Simulation summary

We ran harmonic transition-state theory on rev-vdW-DF2 on SiH3CH3* → SiH2CH3* + H* over Si-terminated TaSi2(10-12) in the presence of 7.9 CH3 per nm² (lateral cell area: 1.53 nm²) (remark: this method missed its lab check on clean surfaces' barriers; the surface itself rearranges; the layer rearranges into a higher form than its reference, and a lower one may exist; an adsorbed state may be short-lived; the layer has a lower arrangement that the search missed; counts from the reactant's rearranged layer; the top may be too high, as its layer is in a higher form than the reactant's; only an estimate, as no saddle converged) and found that its log10 k_b (s⁻¹ per site, unit coverages) at 300 °C is 6.5.
When the etch step (*N)SiF3 + HF(g) + NH3(g) → *NH + NH3(g) + SiF4(g) (HF breaking the last Si-N back bond, with NH3 as the proton's relay; once the site has reacted with 2 HF) on amorphous Si3N4 substrate covered with NH2 at 4.3 per nm² and NH at 4.3 per nm² (at the Si atom initially coordinated to three F at 1.58, 1.58 and 1.58 Å and one N at 1.67 Å, breaking the 1.67 Å bond, 1.16 nm² supercell) is calculated with r²SCAN+rVV10 (remark: one patch of a glass that a learned potential made; one site of one small amorphous model; the surface is metastable, as it has a lower form), the theoretical band gap of the thin slab before the reaction step, including surface states is 3.96 eV.